{"formula": "AgTlVF6", "sg": "F-43m", "xc": "LDA+U", "average volume per atom [Å³ per atom]": 16}
{"formula": "Sr2Ir", "sg": "I4/mcm", "xc": "DFT (LDA)", "average volume per atom [Å³ per atom]": 27}
{"formula": "Nb5Pd", "sg": "P4/mmm", "xc": "DFT-PBEsol", "average volume per atom [Å³ per atom]": 17}
{"formula": "Rh4CoSi2", "sg": "R-3m", "case": "parallel magnetic moments", "xc": "optB86b-vdW", "average volume per atom [Å³ per atom]": 13}